Simulation summary

[ωB97X-D3(BJ)] gaseous BBr3, name: boron tribromide: q_Hirshfeld(B) = 0.09 e, Hirshfeld net atomic charge on each bromine = -0.03 e
[RPBE//rev-vdW-DF2] Ru(CO)5 adsorbed on Al-terminated RuAl(100) (remark: the same calculation in rev-vdW-DF2 missed its lab check): adsorption energy, with more negative values meaning stronger binding = -0.41 eV, formation energy relative to Ru(s), CH4(g), H2O(g) and H2(g) = 10.01 eV
[rev-vdW-DF2] monolayer InSe on a polar monolayer of α-In2Se3-type Al2Te3, 1×1 on 1×1 cells, the polar layer strained to fit, the polar layer's dipole towards InSe, which lies on its fourfold side (remark: not checked against measurements; rough, as the gap is nearly or fully closed): VBM relative to the vacuum level above = -4.613 eV, conduction band edge with respect to the vacuum level above the slab = -4.607 eV
[r2SCAN-D4/SMD//B3LYP-D4] reaction Si(OH)2F-SiH3 + H2O (Si-Si cleavage, aqueous, Si cluster model), pure water, 3 explicit water molecules added, via the associative pathway (remark: this method missed its lab check): relative Gibbs energy of the pre-reactive complex (25 °C, separated reactants as zero) = 2.1 kJ mol⁻¹, Gibbs free energy of the first transition state (Si-O bond formation and H transfer) relative to the separated reactants at 25 °C = 42.6 kJ mol⁻¹, Gibbs free energy of the intermediate (adduct) relative to the separated reactants at 25 °C = 38.3 kJ mol⁻¹, ΔG(25 °C) for separated reactants → TS2 (3 H transfers accompanying Si–Si cleavage) = 76.4 kJ mol⁻¹, G(product complex) − G(separated reactants) at 25 °C = -104.5 kJ mol⁻¹
[B2GP-PLYP-D3(BJ)//ωB97X-D3(BJ)] gaseous Mo(C6H6)(CO)⁻, doublet, anion of: (benzene)(carbonyl)molybdenum: electronic energy of the quartet relative to the doublet = 0.51 eV
[r2SCAN with HSE06 band edges] Aurivillius-phase SrBi2Ta2O9 (space group Cmc21), K on Bi's site, with the pure elements as reservoirs (remark: not checked against measurements): defect formation enthalpy with the Fermi energy at midgap = 0.12 eV, most stable charge state with the Fermi level at midgap = -2 e
[detailed balance with unit sticking on optB88-vdW//rev-vdW-DF2] AlHF2 on Al-terminated Al3Ta(110) (remark: the same calculation in rev-vdW-DF2 missed its lab check on binding energies): log10 of the thermal desorption rate constant k_des in s⁻¹ at 200 °C = -4.3, log10 of the thermal desorption rate constant k_des in s⁻¹ at 300 °C = -0.6, log10 of the thermal desorption rate constant k_des in s⁻¹ at 400 °C = 2.0
[r2SCAN ΔSCF on r2SCAN+rVV10 geometries] bare Si(100) in the p(2×2) buckled-dimer reconstruction, Zr atom (bonded to 4 Cl, and to 2 Si of the surface) of intact adsorbed ZrCl4, coverage = 0.85/nm2 (remark: not checked against measurements; partly dissociated, with a bond stretched by over 18%; at best metastable, as a reacted form is lower; less sure, as electrons probably drifted into a level that the hole pulls down; less sure for a transition metal in a compound): zirconium 3d5/2 core-electron binding energy shift (ΔCEBE) from Zr bonded to 4 Cl in gaseous ZrCl4 = -3.47 eV, electronic relaxation part of the zirconium 3d5/2 XPS shift, referenced to Zr attached to 4 Cl in ZrCl4 vapour = -2.82 eV
[B2GP-PLYP-D3(BJ)//ωB97X-D3(BJ)] gaseous MoS, name: molybdenum monosulfide (remark: not checked against measurements; spin-contaminated): adiabatic ionization potential = 7.32 eV, first VDE of the corresponding monoanion = 1.67 eV
[rev-vdW-DF2//r2SCAN+rVV10] fluorinated wurtzite ZnO (10-10) surface with an F coverage of 11.9 nm⁻², reaction Zn* + 2 F* + SiCl4(g) → Zn vacancy + ZnFCl(g) + SiFCl3(g) at a top Zn atom (originally bonded to 4 F and 1 O), lateral cell area of 1.34 nm² (remark: r2SCAN+rVV10 missed its lab check on which materials etch; the surface is metastable, as it has a lower form): overall reaction energy per removed atom = 1.12 eV
[r2SCAN+rVV10] BPSG with an atomic ratio B:P:Si = 3:2:14 (modeled as Si28B6P4O75), reaction P=O + H2O → P(OH)-OH of one molecule with one P=O bond, at one 1.46 Å bond picked for a low product, with the attacked P bonded to 4 O, and the double bond's O to 1 P, at the transition state (remark: the glass is a bond-switching model): atoms-in-molecules (AIM) charge on the P undergoing attack = 3.75 e, net Bader charge on the double-bond oxygen = -1.44 e, Bader charge of the oxygen from the molecule = -1.32 e, atoms-in-molecules (AIM) net charge of the transferred hydrogen = 0.63 e
[HSE06-D3//r2SCAN+rVV10] TiCl4 adsorbed on fluorinated hexagonal La2O3(0001), with 15.0 F per nm², non-dissociative adsorption, θ = 0.83 nm⁻² (remark: not checked against measurements; one of several forms of this termination; the surface is metastable, as it has a lower form): Ead (negative values indicate attraction to the surface) = -1.13 eV
[HSE06] zincblende SiC, Gd at the C position (remark: a charge may not be stable; not checked against measurements): most positive thermodynamically stable charge state = 4 e
[LDA on r2SCAN geometries] Ge (space group Fd-3m), shear displacement of 1/6[11-2] across the (111) slip plane, glide set, 3% normal compression of the slip plane, enthalpy-type fault energy at the fixed normal stress this strain produces (remark: not checked against measurements): unstable stacking-fault energy, relaxed only along the normal = 1708 mJ/m², γ-surface energy at the full slip vector, atoms relaxed only perpendicular to the slip plane = 90.9 mJ/m²
[optB88-vdW//rev-vdW-DF2] Mo(PF3)4 on Si-terminated tetragonal MoSi2(112) (remark: the same calculation in rev-vdW-DF2 missed its lab check; the surface itself rearranges): formation energy relative to Mo(s), HF(g), PH3(g) and H2(g) = -9.33 eV
[rev-vdW-DF2//r2SCAN+rVV10] bare Ru(0001), triethylaluminium adsorbed, 1.01 nm² cell (remark: this method missed its lab check on desorption): molecular adsorption energy (negative if bound) = -2.44 eV
[transition-state theory on optB88-vdW//r2SCAN+rVV10] bare Mo(110) slab, reaction Mo(CO)6 → Mo(CO)5* + CO* at a full inhibitor layer of butyl(dimethylamino)dimethylsilane (bound by SiMe2(nBu)(NMe2) → SiC8H20N* + ½ H2; 2.0 per nm²), less one molecule per cell,, surface cell area 1.54 nm², p = 10 Pa (remark: not checked against measurements; with estimated vibrations): log10(k_rev/s⁻¹) at 250 °C = 9.4, log10 of the reaction probability at 250 °C = 0.0
[r2SCAN-D4//ωB97X-D3(BJ)] gas-phase dissociation ZrCl2(NEt2) → ZrCl(NEt2) + Cl (remark: not checked against measurements; a ground state's spin is unsure): D_0 = 5.39 eV
[TASK] B on Si's site with added H near the interface of HfO2/SiO2 on Si0.75Ge0.25(001) strained to Si, 3.1 Å beneath interface 1 in Si0.75Ge0.25, upper (001) Si0.75Ge0.25–SiO2 interface (remark: one site in one model; shallow levels aren't counted): lowest-energy charge state over the entire Si0.75Ge0.25 bandgap = 0.00 e
[ωB97M-V/SMD//B3LYP-D4 with no outer waters] [Zr(OH)6]2- in aqueous media, six-coordinate octahedral, total spin 0: minimum zirconium–hydroxide Wiberg bond index = 0.60, maximum zirconium–hydroxide bond order (Wiberg) = 0.64
[r2SCAN with HSE06 band edges] YAl3N4 (space group Cm), Mg interstitial, atomically ordered alloy, each species in equilibrium with its pure elemental phase (remark: a lower state may be missing; not checked against measurements): defect formation enthalpy with the Fermi energy at midgap = 0.35 eV, most stable charge state with the Fermi level at midgap = 2 e
[r2SCAN+rVV10] amorphous SiO2 with 1.4 free OH per nm², etch step (*O)3Si(OH) + HF(g) → (*O)3SiF + H2O(g) (HF replacing OH), at the Si that starts bonded to O at 1.62, O at 1.64, O at 1.64 and O at 1.66 Å, whose 1.62 Å bond breaks, 1.45 nm² cell (remark: one patch of a glass that a learned potential made; one site of one small amorphous model; other bonds change too; the surface is metastable, as it has a lower form): highest occupied eigenvalue of the reacted slab, referenced to the vacuum level, with no gas-phase products present = -8.04 eV, E_LUMO of the reacted slab (E_vac = 0, any gas product removed) = -2.21 eV, dipole moment change Δμz per cell (z pointing out of the surface, after minus before the step, any volatile product removed) = -0.01 e Å
[r2SCAN+rVV10] charge-compensated Mg-doped tetragonal ZrO2 (P42/nmc) with Mg on 3.12% of cation sites and vacancies on 1.56% of O sites, in-plane cell vectors of the polar phase's (001) plane scaled by -3% biaxial strain, own orientation of lowest energy, one special quasi-random Zr31MgO63 cell: effective coordination number of Mg = 5.2, mean bond length around Mg = 2.089 angstrom, effective coordination number of Zr = 6.7, mean bond length around Zr = 2.139 angstrom, effective coordination number of O = 3.4, mean bond length around O = 2.138 angstrom
[transition-state theory on r2SCAN+rVV10] bare Cu(111) slab, RuO4 adsorbed on a full inhibitor layer of methanesulfonic acid (bound by MeSO3H → CH3SO3* + ½ H2; 5.4 per nm²), surface cell area 1.48 nm², p = 10 Pa (remark: not checked against measurements; the adsorbed precursor has a lower state, perhaps behind a barrier; the adsorbed precursor is ionized, so this holds only at about one per cell; the inhibitors move aside, over an unknown barrier; the reference layer relaxed to a lower form; with estimated vibrations): log10 of the equilibrium fractional coverage by the intact molecule at 250 °C, ignoring reactions = -4.9